{"formula": "Ga2AlPAs2", "sg": "Imm2", "xc": "rSCAN", "remark": "doubtful: it includes the strain energy of another functional's geometry", "formation enthalpy [eV per atom]": -0.5}
{"formula": "C14H14Cl2N2O4Pt", "sg": "C2/c", "case": "at p = 6 GPa", "xc": "rVV10", "remark": "doubtful", "harmonic mean of the directional hole effective masses [m₀]": 3.453}
{"formula": "Cu2MnF6", "sg": "C2/m", "xc": "MGGAC", "magnetic moment [μB/atom]": 0.6}
{"formula": "GdCoPb5", "sg": "P4/mmm", "case": "-1% (001) biaxial strain", "xc": "PBEsol", "calculated energy gap [eV]": 0.0}
{"formula": "o-zirconium(IV) nitride", "xc": "r2SCAN", "compression modulus [GPa]": 206, "lab value": "Zr3N4 (cubic, I-43d): bulk modulus = 224 GPa"}
{"formula": "CrB-type vanadium monoboride", "case": "-1.5% axial strain in the [100] direction", "xc": "LDA", "mean density of states in a window of roughly ±0.2 eV centred on E_F [states/eV per atom]": 0.311, "average v_F [10⁵ m/s]": 4.084}
{"formula": "Rh7Ni2", "sg": "P-31m", "xc": "v2-sregTM", "magnetic moment [μB/atom]": 0.3}
{"formula": "L10-ordered MnGa", "case": "uniaxially strained by +3% along [110], zero transverse strain", "xc": "PBEsol", "remark": "not the ground state; doubtful", "total energy per atom referenced to zero strain [meV per atom]": -1.584}
{"formula": "TaTiVZrS8", "sg": "P2/m", "xc": "r2SCAN+D3(BJ)", "formation enthalpy [eV per atom]": -1.4}
{"formula": "Ga4As3Sb", "sg": "P-43m", "xc": "GFN1-xTB (tight binding)", "G_VRH [GPa]": 25.19, "Young's modulus E in the Hill approximation [GPa]": 65.87, "single-crystal elastic constant C11 [GPa]": 81.37, "single-crystal elastic constant C12 [GPa]": 44.79, "single-crystal elastic constant C44 [GPa]": 31.22, "Poisson's ratio ν_H in the Hill approximation": 0.307}
{"formula": "CaTcF6", "sg": "R-3", "case": "-2% (0001) biaxial strain", "xc": "LDA", "remark": "doubtful: the average over energy may be far from the value at the Fermi level itself, and can even change the other way", "mean density of states in a window of roughly ±0.2 eV centred on E_F [states/eV per atom]": 1.853}
{"formula": "Fe3Al2B2", "sg": "Cmmm", "xc": "MACE-MPA-0 (machine-learned potential)", "remark": "without LO-TO splitting", "highest phonon wavenumber at q = 0 (without LO–TO splitting) [cm^-1]": 869}
{"formula": "NaLi2Ba3SbBi2", "sg": "Ima2", "xc": "SevenNet-l3i5 (machine-learned potential)", "atomic volume [Å^3/atom]": 35}
{"formula": "NaGaGeSe4", "sg": "I-4", "xc": "GAM", "atomic volume [Å^3/atom]": 30}
{"formula": "BeMg2SSe2", "sg": "Imm2", "xc": "PBEsol", "calculated minimum direct band gap [eV]": 2.616}
{"formula": "C5H4N2O3S2", "sg": "P-1", "xc": "r2SCAN", "electron effective mass m* [m₀]": 2.33}